Crystal  Space group  System  Theory  avg. NN distance r$_{NN}$ [Å]  Minimum first-shell distance around Sn [Å]  Maximum first-shell bond length around tin [Å]
eta-AuSn$_4$  Ccce  under +1.5% shear between [010] and [001]  r2SCAN  2.892  2.892  3.069